Computed values

Q: What does vdW-DF3-opt2 give for antifluorite Mg2Si (under uniaxial strain of +2% in the [111] direction, other dimensions fixed)?
A: The strain energy per atom is 2.868 meV/atom and the longitudinal stress in uniaxial tension (+) or compression (−) is 2.156 GPa.

Q: What does PBEsol+D3(BJ) give for cristobalite-type BAsO4 in I-4 (+2.4% biaxial strain in the (110) plane)?
A: The strain energy per atom is 4.696 meV/atom and the avg. in-plane stress (+ = tension) is 2.917 GPa.